{"formula": "amorphous Ga-Zn oxide (Ga:Zn = 1:5)", "case": "Zn atom (bonded to 4 O at 1.89 to 2.04 Å), defect-free, quenched sample 3", "xc": "HSE06 on r2SCAN geometries", "remark": "such values missed their lab check; a learned potential made the glass", "QCC C_Q for Zn-67 [MHz]": -22.0}